{"formula": "RbLiGeF6", "sg": "P312", "xc": "PET-MAD-S 1.6 (machine-learned potential)", "frequency of the lowest Γ-point optical mode (negative values denote imaginary frequencies) [cm^-1]": 67.46}
{"formula": "Nb2TiMo", "sg": "C2/m", "xc": "PBEsol", "DOS near E_F (about ±0.2 eV) [states/eV per atom]": 1.284, "avg. Fermi velocity v_F [10⁵ m/s]": 4.406, "G_Hill [GPa]": 44.59, "E_VRH [GPa]": 123.8, "ħω_p (directional average) [eV]": 7.237, "orientationally averaged ρλ figure of merit [10⁻¹⁶ Ω m²]": 5.043}